First-principles data

r2SCAN+rVV10 predicts that amorphous Si60K21Ca19 oxide (remark: a learned potential made the glass; the cells have voids) has a mean Born charge (Ca) of 2.27 e, a mean Born charge (K) of 1.17 e, a mean Born charge (O) of -1.67 e and a mean Born charge (Si) of 3.02 e. r2SCAN+rVV10 predicts that amorphous tin zinc indium germanium oxide (Sn$_{0.47}$Zn$_{0.39}$In$_{0.08}$Ge$_{0.06}$O$_{1.57}$) (remark: a learned potential made the glass) has a mean Born charge (Ge) of 3.60 e, a mean Born charge (In) of 3.35 e, a mean Born charge (O) of -2.05 e, a mean Born charge (Sn) of 3.99 e and a mean Born charge (Zn) of 2.19 e.